Calculated properties

Q: What does r²SCAN+rVV10 and r²SCAN give for YAgTe2 (#113)?
A: The conduction-band Fröhlich electron–phonon coupling constant is 0.729, the polaron binding energy for electrons is 16 meV, the electron effective mass including polaronic renormalisation is 0.45 m0, the Fröhlich electron-phonon coupling parameter for holes is 0.743, the polaron binding energy for holes is 16 meV and the polaron effective mass mp* (holes) is 0.48 m0.

Q: What does r2SCAN give for Sr2Ti7O16 (#148)?
A: The Sr c-axis RMS displacement at 298 K is 0.064 Å, the √⟨u_⊥c²⟩ of Sr at 298 K is 0.068 Å, the Ti c-axis RMS displacement at 298 K is 0.069 Å, the √⟨u_⊥c²⟩ of Ti at 298 K is 0.070 Å, the O c-axis RMS displacement at 298 K is 0.070 Å and the √⟨u_⊥c²⟩ of O at 298 K is 0.074 Å.